[r2SCAN+rVV10 with HSE06 band edges] SrZn2Sb2 [P-3m1], Zn on Sr's site, in the growth that favours it most: charge-state 0 formation energy (EF at the VB maximum) = 0.72 eV, charge-state -2 formation energy (EF at the VB maximum) = 1.72 eV